First-principles data

formula & space group & system & method & average P–O bond length over 3 bonds to the defect P [Å] & N–P bond length at the defect [Å] \\
\hline
α-quartz SiO2 & P3221 & N on O's site next to P on Si's site, charge +1, C1 symmetry & PBEsol at r²SCAN's lattice & 1.549 & 1.609 \\